Al-site W at the [1-10] symmetric tilt Σ3 (111) grain boundary in CsCl-type RhAl, Γ = 1/0.61 atoms/nm²; PBEsol (remark: not checked against measurements); E$_{seg}$,min (from a substitutional site in bulk RhAl, negative if bound): -0.46 eV